{"compound": "zinc-blende InAs", "space_group": "F-43m", "system": "Si on As's site, charge -1", "method": "GGA-PBEsol", "remark": "the host's gap nearly or wholly closes in this functional", "stretching force constant between Si and In (the 4 nearest In) [eV/Å²]": 6.5}
{"compound": "amorphous phase of In-Ga-Zn-O with 2:1:1 cation stoichiometry", "system": "Zn atom (bonded to 4 O; 3.92 Å from the defect) at an O vacancy (charge +2; the missing O was bonded to 4 In; nearest metals In at 2.1 Å, In at 2.2 Å, In at 2.6 Å, In at 2.9 Å and In at 3.5 Å)", "method": "LAK on r2SCAN geometries", "remark": "such values missed their lab check; a learned potential made the glass", "quadrupole coupling C_Q of ⁶⁷Zn [MHz]": 20.5}
{"compound": "Si(110), with one H on each top Si atom, after adsorbing 1.6 HCl per nm²", "system": "removal of one surface atom as SiHCl2(g), 1.25 nm² cell", "method": "r2SCAN+rVV10", "remark": "not checked against measurements; a rebuilt layer, which a real surface needn't reach; an upper bound", "removal energy (at the easiest site found, with any ligands taken from the surface) [eV]": 3.00}
{"compound": "bare (010) surface of NiSi (space group Pnma, b < a and b < c)", "system": "C atom (bonded to O and Mo, and to Si and Ni of the surface) of intact adsorbed Mo(CO)6, coverage = 0.89/nm2", "method": "RPBE ΔSCF on r2SCAN+rVV10 geometries", "remark": "not checked against measurements; the thin slab distorts; the surface is metastable, as it has a lower form; at best metastable, as a reacted form is lower; a bond of the surface opens", "core-level C 1s binding-energy shift (relative to C bonded to O and Mo in gaseous hexacarbonylmolybdenum, after adding the adsorbate-free surface's work function) [eV]": -4.41}
{"compound": "C₂H₆O₂ in an aqueous medium", "system": "singlet, protonated at alcohol O ×2; ligand, in any protonation state: ethylene glycol", "method": "B3LYP-D4/C-PCM with no outer waters", "O-H bond length of the most positive H [Å]": 0.970, "zero-point energy [kJ/mol]": 222.2}
{"compound": "Cl₂/graphene (one molecule, free-standing sheet, one C6 ring missing, 6 rim C replaced by N)", "system": "in its well within the opening", "method": "r2SCAN+rVV10", "widening of the opening (mean in-plane move of the nearest atoms away from the guest) [Å]": 0.02, "largest displacement of an atom of the sheet [Å]": 0.02, "net spin moment [μB]": 0.00}
{"compound": "reaction Mo(C6H6)2* → Mo(cyclo[CCHCHCHCHCH])(C6H6)* + H* on Si-terminated tetragonal MoSi2(112)", "method": "RPBE//rev-vdW-DF2", "remark": "the barrier may be too low, as DFT didn't follow the whole path; no saddle, as the path falls straight to the products", "energy of the proposed path's top relative to the gas-phase reactant [eV]": 0.57}
{"compound": "GaP", "system": "Ga interstitial, charge +2, spin 1/2, about Td symmetry, nucleus: Ga with 4 P at 2.33 to 2.47 Å and 1 Ga at 2.87 Å, 2.87 Å from the atom with the most spin, mean of 6 alike", "method": "DD-PBE0 on HSE06 geometries", "net spin on the atom (in its Voronoi cell) [electrons]": 0.016}
{"compound": "aqueous cleavage of the Si-Si bond of SiF-Si across the dimer of a nine-atom cage cut from Si(100) and capped with H (a cluster model of silicon) by HF", "system": "with 3 extra explicit water molecules and 1 M etchant, via an associative route", "method": "r2SCAN-D4/SMD//B3LYP-D4", "remark": "this method missed its lab check", "Gibbs energy of the reactant complex relative to the separated reactants (25 °C) [kJ/mol]": 29.5, "Gibbs energy of the first transition state relative to the separated reactants (Si-F forms and H transfer, 25 °C) [kJ/mol]": 50.0, "Gibbs energy of the first intermediate relative to the separated reactants (adduct, 25 °C) [kJ/mol]": 43.4, "Gibbs energy of the second transition state relative to the separated reactants (Si-Si breaks, 25 °C) [kJ/mol]": 69.9, "Gibbs energy of the second intermediate relative to the separated reactants (with the bond broken and a new group on the center, 25 °C) [kJ/mol]": 59.1, "Gibbs energy of the product complex relative to the separated reactants (25 °C) [kJ/mol]": -63.8}
{"compound": "Ga₂O₃ (amorphous)", "system": "Ga atom (neighbours O at 1.86, 1.87, 1.97 and 2.01 Å; H at 1.69 Å; nearest metal Ga at 2.94 Å; 1.69 Å from the defect) at an O vacancy holding one H (charge 0; as H on metal; the missing O was bonded to 3 Ga; nearest metals Ga at 1.6 Å, Ga at 2.0 Å, Ga at 2.1 Å, Ga at 3.3 Å and Ga at 3.4 Å)", "method": "HSE06 on r2SCAN geometries", "remark": "a learned potential made the glass; this form is never the stable one in HSE06", "net s spin on the atom (in its PAW sphere) [electrons]": 0.039, "net p spin on the atom (in its PAW sphere) [electrons]": 0.044, "net d spin on the atom (in its PAW sphere) [electrons]": 0.008}
{"compound": "Ir–ring bond cleavage in adsorbed Ir(cyclo[C(CHCH₃)CHCHCHCH]) on Ir(211), giving Ir* and cyclo[C(CHCH₃)CHCHCHCH]*", "method": "rev-vdW-DF2", "remark": "this method missed its lab check; the saddle has no imaginary mode on a rigid slab", "activation barrier from the adsorbed reactant [eV]": 0.97}
{"compound": "the gas-phase dissociation CuF → Cu + F", "method": "CCSD(T)//ωB97X-D3(BJ)", "remark": "not checked against measurements", "bond dissociation energy at 0 K [eV]": 4.25}